Simulation summary

TlCuO in I-4m2, temperature: 900, bands: hse06, carriers: electrons, doping: 19
functional: r²SCAN's bands fitted to HSE06's (with spin-orbit coupling)
HSE06+SOC band gap of the bands used: 1.38 eV

Ag2In2Te3Se in C2
functional: r²SCAN's bands fitted to HSE06's (with spin-orbit coupling)
HSE06+SOC band gap of the bands used: 0.79 eV

kesterite Ag2ZnSnTe4, temperature: 600, bands: hse06, carriers: holes, doping: 19
functional: r²SCAN's bands fitted to HSE06's (with spin-orbit coupling)
HSE06+SOC band gap of the bands used: 0.71 eV

orthorhombic AgInS2, temperature: 600, bands: hse06, carriers: holes, doping: 19
functional: r²SCAN's bands fitted to HSE06's (with spin-orbit coupling)
HSE06+SOC band gap of the bands used: 1.62 eV

MgSb2 in I4122, temperature: 900, bands: hse06, carriers: electrons, doping: 19
functional: r²SCAN's bands fitted to HSE06's (with spin-orbit coupling)
HSE06+SOC band gap of the bands used: 1.27 eV

AgScTe2 in C2/m
functional: r²SCAN's bands fitted to HSE06's (with spin-orbit coupling)
HSE06+SOC band gap of the bands used: 0.70 eV

BiCdTeI3 in P3m1, temperature: 900, bands: hse06, carriers: electrons, doping: 19
functional: r²SCAN's bands fitted to HSE06's (with spin-orbit coupling)
HSE06+SOC band gap of the bands used: 0.87 eV

Cu2O in Pn-3m, temperature: 600, bands: hse06, carriers: holes, doping: 21
functional: r²SCAN's bands fitted to HSE06's (with spin-orbit coupling)
HSE06+SOC band gap of the bands used: 1.92 eV

In3SbTe3 in Cm, temperature: 600, bands: hse06, carriers: holes, doping: 19
functional: r²SCAN's bands fitted to HSE06's (with spin-orbit coupling)
HSE06+SOC band gap of the bands used: 0.66 eV

Ag2MgSiTe4 in I-4, temperature: 600, bands: hse06, carriers: electrons, doping: 19
functional: r²SCAN's bands fitted to HSE06's (with spin-orbit coupling)
HSE06+SOC band gap of the bands used: 1.59 eV

Ga2Te5 in P4/nnc, temperature: 600, bands: hse06, carriers: holes, doping: 19
functional: r²SCAN's bands fitted to HSE06's (with spin-orbit coupling)
HSE06+SOC band gap of the bands used: 0.94 eV

La3Cu3BiSb3 in R3c, temperature: 900, bands: hse06, carriers: holes, doping: 19
functional: r²SCAN's bands fitted to HSE06's (with spin-orbit coupling)
HSE06+SOC band gap of the bands used: 0.33 eV

Co4Sn3Ge3Te6 in R-3, temperature: 300, bands: hse06, carriers: electrons, doping: 19
functional: r²SCAN's bands fitted to HSE06's (with spin-orbit coupling)
HSE06+SOC band gap of the bands used: 1.04 eV

AgCuSiTe3 in Cc, temperature: 600, bands: hse06, carriers: electrons, doping: 19
functional: r²SCAN's bands fitted to HSE06's (with spin-orbit coupling)
HSE06+SOC band gap of the bands used: 0.96 eV

Au3TaTe4 in P-43m, temperature: 600, bands: hse06, carriers: electrons, doping: 19
functional: r²SCAN's bands fitted to HSE06's (with spin-orbit coupling)
HSE06+SOC band gap of the bands used: 1.65 eV

InGa12AlN14 in P3
functional: r²SCAN's bands fitted to HSE06's (with spin-orbit coupling)
HSE06+SOC band gap of the bands used: 3.08 eV